First-principles data

LDA predicts that L12 YPd$_3$ (space group Pm$\bar{3}$m, no. 221) (keeping the NpPd$_3$ lattice) has a mean density of states in a window of roughly ±0.4 eV centred on E$_F$ of 0.620 states/eV per atom.

HISS gives orthorhombic MnAl$_6$ a mean density of states in a window of roughly ±0.4 eV centred on E$_F$ of 0.204 states/eV per atom.

rev-vdW-DF2 gives Nb$_2$W$_2$S$_7$Te (space group P3m1, no. 156) a mean density of states in a window of roughly ±0.4 eV centred on E$_F$ of 0.439 states/eV per atom.

PBEsol predicts that AgNi8In3 (space group R3m) (at 7.5 GPa) has a mean density of states in a window of roughly ±0.4 eV centred on E$_F$ of 1.022 states/eV per atom.

PBEsol gives Ti$_3$Co$_5$Al$_4$ (space group Pmm2, no. 25) ((010) plane strained biaxially by +1.5%) a mean density of states in a window of roughly ±0.4 eV centred on E$_F$ of 0.721 states/eV per atom, a spin polarization P close to the Fermi level of -8.25 %, a highest spin moment of any atom of 0.482 Bohr magnetons, an elastic strain energy of 4.736 meV per atom and an average in-plane normal stress (+ tensile, − compressive) of 3.729 GPa.

HSE06+D3(BJ) predicts that C$_4$N$_5$Se$_3$ (space group P$\bar{1}$, no. 2) has a mean density of states in a window of roughly ±0.4 eV centred on E$_F$ of 0.157 states/eV per atom.

r2SCAN predicts that Ta$_3$Nb$_4$Fe (space group P4/mmm, no. 123) (spins antiparallel between neighbouring (100) planes) has a mean density of states in a window of roughly ±0.4 eV centred on E$_F$ of 1.090 states/eV per atom and a highest spin moment of any atom of 1.827 Bohr magnetons.

LDA predicts that Ti$_2$SSe$_3$ (space group Pmm2, no. 25) has a mean density of states in a window of roughly ±0.4 eV centred on E$_F$ of 0.595 states/eV per atom.

r2SCAN predicts that TiAu$_4$Zn$_3$ (space group P4/mmm, no. 123) has a mean density of states in a window of roughly ±0.4 eV centred on E$_F$ of 0.451 states/eV per atom.

r2SCAN gives Au$_4$Sn$_2$BiSb (space group Cccm, no. 66) a mean density of states in a window of roughly ±0.4 eV centred on E$_F$ of 0.438 states/eV per atom.

r2SCAN gives PdNi$_7$Ge$_4$ (space group P$\bar{3}$m1, no. 164) a mean density of states in a window of roughly ±0.4 eV centred on E$_F$ of 0.512 states/eV per atom.

r2SCAN predicts that CuNbMo$_{14}$ (space group Cmmm, no. 65) (at 4 GPa) has a mean density of states in a window of roughly ±0.4 eV centred on E$_F$ of 0.620 states/eV per atom.

r2SCAN predicts that Au$_8$Ba$_2$Bi$_3$Sb (space group Pm, no. 6) has a mean density of states in a window of roughly ±0.4 eV centred on E$_F$ of 0.260 states/eV per atom.

r2SCAN gives SrCaCu$_4$O$_6$ (space group Pmm2, no. 25) a mean density of states in a window of roughly ±0.4 eV centred on E$_F$ of 0.291 states/eV per atom.

HSE06 predicts that La$_3$Cu$_4$Ge$_4$ (space group I$\bar{4}$3m, no. 217) has a mean density of states in a window of roughly ±0.4 eV centred on E$_F$ of 0.396 states/eV per atom.

HSE12s predicts that InAl$_5$N$_5$Sb (space group P3m1, no. 156) has a mean density of states in a window of roughly ±0.4 eV centred on E$_F$ of 0.074 states/eV per atom.

rVV10 predicts that CsCl-type CoSi (spins antiparallel between neighbouring (001) planes) has a mean density of states in a window of roughly ±0.4 eV centred on E$_F$ of 0.685 states/eV per atom, a highest spin moment of any atom of 0.000 Bohr magnetons and a relative energy (reference: run with ferromagnetic initial moments) of 8.40 meV per Co atom.

rMS-RPBEl predicts that TaTiW$_2$Mo$_2$ (space group I4/mmm, no. 139) has a mean density of states in a window of roughly ±0.4 eV centred on E$_F$ of 0.791 states/eV per atom.

AM05 predicts that Ru2Co3Si10 (space group R-3m) has a mean density of states in a window of roughly ±0.4 eV centred on E$_F$ of 0.360 states/eV per atom.

r2SCAN gives Mo$_2$Ru$_7$Co$_3$ (space group Pm, no. 6) a mean density of states in a window of roughly ±0.4 eV centred on E$_F$ of 0.891 states/eV per atom, a spin polarization P close to the Fermi level of -9.34 % and a highest spin moment of any atom of 1.559 Bohr magnetons.

N12 predicts that MnPt$_2$Pd$_8$ (space group C2/m, no. 12) (spin polarisation off) has a mean density of states in a window of roughly ±0.4 eV centred on E$_F$ of 1.692 states/eV per atom.

GFN1-xTB (tight binding) predicts that NbW3Se7Te (space group P3m1) has a mean density of states in a window of roughly ±0.4 eV centred on E$_F$ of 0.374 states/eV per atom.

TPSS gives HfNbCS (space group P$\bar{6}$m2, no. 187) a mean density of states in a window of roughly ±0.4 eV centred on E$_F$ of 0.338 states/eV per atom.

HSE06 gives PtNi4 (space group I4/mmm) (spins ferromagnetic) (remark: doubtful: the cell isn't fully relaxed) a mean density of states in a window of roughly ±0.4 eV centred on E$_F$ of 0.508 states/eV per atom, a spin polarization P close to the Fermi level of -57.10 % and a highest spin moment of any atom of 1.134 Bohr magnetons.

optPBE-vdW gives SrCoPdO6 (space group P-31m) (-2% uniaxial strain along [0001]) (remark: doubtful: a missing or small moment may come from starting with too little spin, or none) a mean density of states in a window of roughly ±0.4 eV centred on E$_F$ of 0.697 states/eV per atom and a spin polarization P close to the Fermi level of -19.46 %.

LDA predicts that Ni$_3$PdPt$_4$Sn$_4$ (space group Cm, no. 8) has a mean density of states in a window of roughly ±0.4 eV centred on E$_F$ of 0.504 states/eV per atom.

GFN1-xTB (tight binding) predicts that CaTi$_2$O$_4$ (space group Cmcm, no. 63) has a mean density of states in a window of roughly ±0.4 eV centred on E$_F$ of 0.844 states/eV per atom.

HSE06 gives TaGa2O4 (space group Imma) a mean density of states in a window of roughly ±0.4 eV centred on E$_F$ of 0.121 states/eV per atom.

r2SCAN predicts that Pb$_2$CdSnTe$_4$ (space group Cccm, no. 66) has a mean density of states in a window of roughly ±0.4 eV centred on E$_F$ of 0.073 states/eV per atom.

r2SCAN gives Cr8Co6PdPt (space group P2/m) a mean density of states in a window of roughly ±0.4 eV centred on E$_F$ of 0.832 states/eV per atom, a spin polarization P close to the Fermi level of 85.76 %, a G$_H$ of 108.4 GPa, a VRH Young's modulus of 278.0 GPa, a highest spin moment of any atom of 2.489 Bohr magnetons and an isotropic Poisson ratio (VRH) of 0.282.

PBEsol gives In3Bi3Se7S (space group R3m) (+0.75% biaxial strain in the (11-20) plane) a mean density of states in a window of roughly ±0.4 eV centred on E$_F$ of 0.249 states/eV per atom, an elastic strain energy of 0.401 meV per atom and an average in-plane normal stress (+ tensile, − compressive) of 0.330 GPa.

PBEsol gives Pd$_2$PtCd$_2$Se$_8$ (space group C2/m, no. 12) a mean density of states in a window of roughly ±0.4 eV centred on E$_F$ of 0.335 states/eV per atom.